According to HISS, an O vacancy plus N close to the interface between monoclinic-phase HfO2(001) and amorphous SiO2 (d = 0.8 Å from interface 2 into m-HfO2) (remark: one site in one model; shallow levels aren't counted; the passivant doesn't stay bonded at the defect; includes a wider rearrangement of the stack; a more oxidized form may be more stable) has a stable charge with the Fermi level at the VBM of monoclinic HfO2 of 5 e and a stable charge with the Fermi level at the CBM of monoclinic HfO2 of -1 e.